First-principles data

formula, space group, method, average distance from the Sb site to its 6 nearest neighbors [Å]
LaO4Sb, "C2/c, #15", r2SCAN, 2.025
LuO6SbSr2, "C2/m, #12", r2SCAN, 1.986
kyawthuite (BiO4Sb), -, HSE06, 2.000
GaO4Sb, "P2/c, #13", HSE06, 1.988
AuLiSb2, "C2/m, #12", r2SCAN, 2.848